harmonic transition-state theory on optB88-vdW//rev-vdW-DF2 run on decomposition step of surface-bound cyclic C(CH₂CH₃)CH₂CH₂CH₂CH to cyclic C(CH₂CH₃)CH₂CH₂CHCH plus adsorbed H on Ru(101̄1) (remark: the same calculation in rev-vdW-DF2 missed its lab check on barriers) finished: log10 of the rate constant of the forward reaction in s⁻¹ at 200 °C = 10.3, log10 of the rate constant of the forward reaction in s⁻¹ at 300 °C = 10.8, log10 of the rate constant of the forward reaction in s⁻¹ at 400 °C = 11.1, base-10 logarithm of the per-site reverse rate constant in s⁻¹ at 300 °C and unit coverages = 5.6, log10 of the reaction probability per gas-surface collision at 300 °C = 0.0
harmonic transition-state theory on RPBE//rev-vdW-DF2 run on loss of one H atom from adsorbed MoO₂(C₂H₅)I to the Mo(110) surface, leaving MoO₂(C₂H₄)I* and H* finished: log10 of the rate constant of the forward reaction in s⁻¹ at 200 °C = 5.0, log10 of the rate constant of the forward reaction in s⁻¹ at 300 °C = 6.3, log10 of the rate constant of the forward reaction in s⁻¹ at 400 °C = 7.2, base-10 logarithm of the per-site reverse rate constant in s⁻¹ at 300 °C and unit coverages = 3.1